{"compound": "Si migration along O-Si⁴⁺-O at the Si(001)/SiO2 interface (model A, around site 16, Si-O-Si angles 140° and 162°)", "method": "PET-MAD (a learned potential)", "E_form vs. the atom in crystalline Si [eV]": 2.81, "ΔE of the hop [eV]": 1.34}
{"compound": "phosphorus diffusion step via the 139° Si³⁺–O–Si³⁺ linkage (site 21) in Si(110)/SiO2 interface model E", "method": "PET-MAD (a learned potential)", "E_form vs. the atom in crystalline Si [eV]": 4.58, "ΔE of the hop [eV]": -0.115}
{"compound": "Ge hopping along Si³⁺-O-Ge(for Si⁴⁺) at a Si(110)/SiO2 interface, model C (across 13: Si-O-Si 136°) at +3.2% strain", "method": "PET-MAD (a learned potential)", "E_form vs. the atom in crystalline Si [eV]": 2.97, "ΔE of the hop [eV]": -1.75}